{"formula": "GaPt8Pd2", "sg": "C2/m, no. 12", "xc": "r2SCAN", "reflectivity at 450 nm [%]": 67, "reflectivity at 550 nm [%]": 72, "reflectivity at 633 nm [%]": 73, "reflectivity at 650 nm [%]": 73}
{"formula": "YGdS2F2", "sg": "P4mm, no. 99", "xc": "r2SCAN", "net spin moment [μB per atom]": 0.00}
{"formula": "Ni5SiSe2", "sg": "I4/mmm, no. 139", "xc": "HSE06", "maximum magnitude of the atomic-sphere moment μ(Ni) [Bohr magnetons]": 0.55}
{"formula": "OsTl3Cs2O6", "sg": "C2/m, no. 12", "xc": "r2SCAN", "EFG tensor eigenvalue Vzz for Cs [×10²¹ V/m²]": 10.9, "Cs-site field-gradient asymmetry parameter": 0.07, "size of the Cs NMR quadrupolar coupling CQ [MHz]": 0.903, "highest-frequency Cs NQR line [MHz]": 0.193}